Calculated properties

Formula; Space group; System; Method; Remark; Result
amorphous Al₂O₃/amorphous In₃GaZn₂O₈ heterostructure; -; "O atom (bonded to 2 Al at 1.76 to 1.84 Å and 1 Ga at 1.80 Å; 2.8 Å from the defect's centre; 0.2 Å into the amorphous Al2O3 from the interface) at an O vacancy with added F (charge +1; 1.2 Å into the amorphous In3GaZn2O8 from the interface) in a stack"; r2SCAN ΔSCF on HSE06 geometries; "atoms' shifts narrowly missed their lab check; one small model of the interface"; defect-induced shift in the O 1s binding energy of the same atom 0.62 eV
Zr substituting for Ni at the Σ5 (210)[001] symmetric tilt grain boundary in CsCl-type NiAl; -; 1 Zr atom per 0.37 nm² of GB, loaded normal to the GB at 0 K, lateral dimensions fixed, 88-site bicrystal, minimum width 5.7 Å, GB spacing 14 Å, strain relative to the clean bicrystal length, tension positive; PBEsol; "not fully relaxed; a rearranged structure's, as it has already given way in part"; "normal stress σ at a strain of 18.75% 10.2 GPa; normal stress σ at a strain of 19.5% 10.1 GPa; normal stress σ at a strain of 21% 10.3 GPa; normal stress σ at a strain of 24% 9.9 GPa; normal stress σ at a strain of 27% 10.1 GPa"
beta-Ga2O3; C2/m; Fe on Ga's site next to Hf on Ga's site, charge +1, spin 5/2, on the Ga site with 6 O at a mean 2.00 Å and the Ga site with 6 O at a mean 2.00 Å, about C1 symmetry, nucleus: Ga with 4 O at 1.83 to 1.86 Å, 3.29 Å from the atom with the most spin; DD-PBE0 on HSE06 geometries; -; "⁶⁹Ga quadrupole coupling constant 13.6 MHz; integrated spin magnetization in the atom's Voronoi volume 0.006 electrons"
As_Ga point defect near the Al₂O₃/As-terminated GaAs(001) heterointerface; -; 8.1 Å into GaAs from interface 2, lower As-terminated (001) GaAs against Al₂O₃, site bonded to 4 As; HSE06; one site in one model; "net spin magnetic moment in charge state +1 1 μ_B; As–As bond length, the shortest bond of the As atom, in charge state +1 2.510 Å; q_IAO(As), charge state +1 0.22 e; Hirshfeld spin on the main spin-bearing atom, As, q = +1 0.20 μ_B"